Computed values

(001)-oriented polar orthorhombic ZrO$_{2}$ (space group Pca2_1) between short-circuited (110)-oriented tungsten electrodes, 8 cation planes thick, bcc W strained to fit the film, abrupt single-domain model, polarization counted from cubic fluorite, with 1 O removed for each outermost cation at its top interface, polarized toward the top interface; LDA on r²SCAN+rVV10 geometries (remark: not checked against measurements; includes any change in the interface's reconstruction); energy change from the stoichiometric interface (relative to O2 at 0 K, uncorrected) 4.94 eV per O removed
a shorted capacitor of polar (Pca21) ZrO2 (111) between Ru(0001) electrodes, 6 cation planes thick, hcp Ru strained to fit the film, abrupt single-domain model, polarization counted from cubic fluorite, with 1/2 O removed for each outermost cation at its top interface, polarized away from the top interface; LDA on r²SCAN+rVV10 geometries (remark: not checked against measurements; includes any change in the interface's reconstruction); energy change from the stoichiometric interface (relative to O2 at 0 K, uncorrected) 4.05 eV per O removed
a shorted capacitor of polar (Pca21) HfO2 (001) between Ti-ended TiN(111) electrodes, 8 cation planes thick, rock-salt TiN strained to fit the film, abrupt single-domain model, polarization counted from cubic fluorite, with 1/2 O removed for each outermost cation at its top interface, polarized toward the top interface; PBEsol with a finer k-mesh on r²SCAN+rVV10 geometries (remark: not checked against measurements; includes any change in the interface's reconstruction); energy change from the stoichiometric interface (relative to O2 at 0 K, uncorrected) 5.22 eV per O removed
short-circuited Pt(111)/Hf$_{0.5}$Zr$_{0.5}$O$_{2}$(111)/Pt(111) capacitor with the film in the ferroelectric Pca2_1 phase, 6 cation planes thick, ordered alloy, fcc Pt strained to fit the film, abrupt single-domain model, polarization counted from cubic fluorite, with 1 O removed for each outermost cation at its top interface, polarized toward the top interface; PBEsol with a finer k-mesh on r²SCAN+rVV10 geometries (remark: not checked against measurements; an electrode reconstructed; the film became polar in the plane at an interface; an electrode reconstructed in the reference capacitor; includes any change in the interface's reconstruction); energy change from the stoichiometric interface (relative to O2 at 0 K, uncorrected) 3.28 eV per O removed